| Formula | Space group | System | Theory | Remark | Result | experiment |
|---|---|---|---|---|---|---|
| hexagonal Ni1 Sb2 Y6 | P-62m | Ta_{Y} (11-fold site), 1 of 18 replaced | PBEsol+DMFT | - | largest lasting moment of a d shell in the paramagnet 0.059 μB; largest instantaneous moment of a d shell 1.041 μB | - |
| tetragonal Cl2 Cs2 F4 Se1 | I4/m | (101)-oriented surface, 17.4 Å thin film | HISS+SOC | doubtful: it includes the strain energy of another functional's geometry | surface energy 0.1 J/m² | - |
| α-NbPt3 | - | (100)-oriented surface, 9.1 Å thin film | MS-B86bl | - | work function 5.0 eV | - |
| ZrVO4F | C2/m | - | DFT (PBEsol) | - | volume 13 Å³ per atom | - |
| Y2Sc4O9 | Cm | Ti substituting for Sc (site 3 of 4), 1 in 8 | hybrid DFT (HSE06) | - | theoretical widest gap near the Fermi level 2.678 eV; theoretical gap between filled and empty levels 2.449 eV; net spin moment of the cell 1 μB; largest spin moment on one atom 0.719 μB | - |
| tetragonal Ga4 Pt3 Y2 Zn1 | P-4m2 | neutral Zn_{Y}, 30 atoms per supercell | BEEF-vdW | - | density of states within about 0.4 eV of the Fermi level 0.483 states/eV per atom | - |
| orthorhombic F1 K1 Nb2 O6 Sr1 | Immm | Ta_{Nb}, 1 of 8 replaced | HISS | - | theoretical widest gap near the Fermi level 4.227 eV; theoretical gap between filled and empty levels 4.227 eV | - |
| monoclinic Ag1 B2 Ba2 O6 | C2/m | Ge_{B}, 1 of 6 replaced | rMS-RPBEl | doubtful: it includes the strain energy of another functional's geometry | substitution energy 2.0 eV | - |
| monoclinic Fe4 Ni5 Pt3 | Pm | - | DFT (PBEsol) | - | lattice constant a 5.155 Å; lattice constant b 3.629 Å; lattice constant c 8.139 Å | - |
| cubic lithium iodide | - | - | evGW0@r2SCAN | - | theoretical band gap 6.4 eV | band gap = 6.1 eV (NaCl structure) |
| tetragonal Pt8 Ru1 | I4/mmm | (110)-oriented surface, 17.6 Å thin film | hybrid DFT (HSE06) | - | density of states within about 0.2 eV of the Fermi level 1.089 states/eV per atom | - |
| Cd3Zn4Te7 | P1 | - | hybrid DFT (HSE06) | - | theoretical widest gap near the Fermi level 1.797 eV; theoretical gap between filled and empty levels 1.797 eV | - |